Calculations on an isolated Mo adatom on Rh(110) with DFT (PBEsol) yield a d_TS(ad–Rh), shortest, lowest-barrier hop of 2.32 Å, an adatom z coordinate at the saddle point of the easiest hop, with the clean surface's topmost atom at z = 0 of 0.95 Å, a q_Bader at the saddle point of the easiest hop of 0.72 e and an absolute value of the Hirshfeld-projected spin moment on the adatom, easiest-hop TS of 0.00 Bohr magnetons.